[MACE-MPA-0 (machine-learned potential)] La2SbS in No. 74: arithmetic mean of the Voigt and Reuss shear moduli = 33.83 GPa, Young's modulus E in the Hill approximation = 85.67 GPa, Poisson's ratio (Voigt–Reuss–Hill average) = 0.266, speed of sound (longitudinal, polycrystalline) = 4.236 km s⁻¹, isotropic aggregate VS = 2.391 km s⁻¹, elastic Debye temperature θD = 254.0 K
[PET-OMAD-S (machine-learned potential)] B2Al3InN6 in P1: arithmetic mean of the Voigt and Reuss shear moduli = 126.1 GPa, Young's modulus E in the Hill approximation = 316.1 GPa, Poisson's ratio (Voigt–Reuss–Hill average) = 0.253, speed of sound (longitudinal, polycrystalline) = 9.284 km s⁻¹, isotropic aggregate VS = 5.337 km s⁻¹, elastic Debye temperature θD = 835.6 K
[PET-OMat-S+D3(BJ) (machine-learned potential)] K2SiBr6 in No. 87: arithmetic mean of the Voigt and Reuss shear moduli = 5.91 GPa, Young's modulus E in the Hill approximation = 15.75 GPa, C11 = 27.53 GPa, C12 = 5.92 GPa, C13 = 13.06 GPa, C33 = 22.40 GPa
[MACE-MPA-0 (machine-learned potential)] LaAlBi2 in No. 191: arithmetic mean of the Voigt and Reuss shear moduli = 22.86 GPa, Young's modulus E in the Hill approximation = 59.17 GPa, C11 = 75.01 GPa, C12 = 31.68 GPa, C13 = 34.18 GPa, C33 = 81.65 GPa
[MACE-MPA-0 (machine-learned potential)] BaSrLiRuO6 in No. 216: arithmetic mean of the Voigt and Reuss shear moduli = 39.43 GPa, Young's modulus E in the Hill approximation = 102.7 GPa, C11 = 121.5 GPa, C12 = 69.27 GPa, C44 = 51.99 GPa, Poisson's ratio (Voigt–Reuss–Hill average) = 0.302
[MACE-MPA-0 (machine-learned potential)] RhPdIn2 in No. 221: arithmetic mean of the Voigt and Reuss shear moduli = 27.93 GPa, Young's modulus E in the Hill approximation = 77.90 GPa, frequency of the highest optical mode at Γ in the computed cell = 172.8 cm^-1, total energy with respect to the Fm-3m-ordered phase = -10.54 meV per atom, Poisson's ratio (Voigt–Reuss–Hill average) = 0.395
[EAM (force field)] Co2Cu2Ni in P-1, P-1 order with 61% unlike pairs: arithmetic mean of the Voigt and Reuss shear moduli = 67.31 GPa, Young's modulus E in the Hill approximation = 176.4 GPa, frequency of the highest optical mode at Γ in the computed cell = 306.6 cm^-1, total energy with respect to the C2/m-ordered phase = -1.503 meV per atom, Poisson's ratio (Voigt–Reuss–Hill average) = 0.310, speed of sound (longitudinal, polycrystalline) = 5.242 km s⁻¹
[PET-OMat-S (machine-learned potential)] ZrTiCo2 in Fm-3m: arithmetic mean of the Voigt and Reuss shear moduli = 51.60 GPa, Young's modulus E in the Hill approximation = 137.5 GPa, C11 = 215.1 GPa, C12 = 97.11 GPa, C44 = 47.19 GPa, Poisson's ratio (Voigt–Reuss–Hill average) = 0.332
[PET-OMat-S (machine-learned potential)] Na2AuBi3ZrS8 in No. 12: arithmetic mean of the Voigt and Reuss shear moduli = 18.98 GPa, Young's modulus E in the Hill approximation = 47.01 GPa, Poisson's ratio (Voigt–Reuss–Hill average) = 0.239, speed of sound (longitudinal, polycrystalline) = 3.227 km s⁻¹, isotropic aggregate VS = 1.891 km s⁻¹, elastic Debye temperature θD = 212.3 K
[SevenNet-0 (machine-learned potential)] Ru3Pt in No. 44, keeping the Ru3Ni lattice: arithmetic mean of the Voigt and Reuss shear moduli = 52.71 GPa, Young's modulus E in the Hill approximation = 152.0 GPa, Poisson's ratio (Voigt–Reuss–Hill average) = 0.442, speed of sound (longitudinal, polycrystalline) = 5.706 km s⁻¹, isotropic aggregate VS = 1.837 km s⁻¹, elastic Debye temperature θD = 263.2 K
[MACE-MPA-0 (machine-learned potential)] Sr5CaO6 in No. 12: arithmetic mean of the Voigt and Reuss shear moduli = 58.31 GPa, Young's modulus E in the Hill approximation = 143.2 GPa, Poisson's ratio (Voigt–Reuss–Hill average) = 0.228, speed of sound (longitudinal, polycrystalline) = 5.950 km s⁻¹, isotropic aggregate VS = 3.531 km s⁻¹, elastic Debye temperature θD = 452.9 K
[MACE-MPA-0 (machine-learned potential)] CeRuAsO in No. 129: arithmetic mean of the Voigt and Reuss shear moduli = 69.29 GPa, Young's modulus E in the Hill approximation = 176.9 GPa, C11 = 238.8 GPa, C12 = 103.5 GPa, C13 = 88.27 GPa, C33 = 171.3 GPa
[PET-MAD-S 1.6 (machine-learned potential)] BaSrPCl in R3m: arithmetic mean of the Voigt and Reuss shear moduli = 18.11 GPa, Young's modulus E in the Hill approximation = 44.67 GPa, C11 = 58.11 GPa, C12 = 16.60 GPa, C13 = 16.13 GPa, C33 = 40.64 GPa
[DFT (r2SCAN)] Zr2FeN in No. 194 (remark: doubtful): arithmetic mean of the Voigt and Reuss shear moduli = 78.65 GPa, Young's modulus E in the Hill approximation = 198.1 GPa, C11 = 256.6 GPa, C12 = 96.03 GPa, C13 = 76.94 GPa, C33 = 227.1 GPa
[hybrid DFT (HSE06)] VCu in No. 221 (remark: doubtful: the cell is unstable against strain in DFT): arithmetic mean of the Voigt and Reuss shear moduli = 46.63 GPa, Young's modulus E in the Hill approximation = 128.5 GPa, C11 = 194.9 GPa, C12 = 164.7 GPa, C44 = 94.64 GPa, Poisson's ratio (Voigt–Reuss–Hill average) = 0.378
[PET-MAD-S 1.6 (machine-learned potential)] TiNbGaC in No. 6: arithmetic mean of the Voigt and Reuss shear moduli = 107.5 GPa, Young's modulus E in the Hill approximation = 262.1 GPa, Poisson's ratio (Voigt–Reuss–Hill average) = 0.219, speed of sound (longitudinal, polycrystalline) = 6.712 km s⁻¹, isotropic aggregate VS = 4.027 km s⁻¹, elastic Debye temperature θD = 551.1 K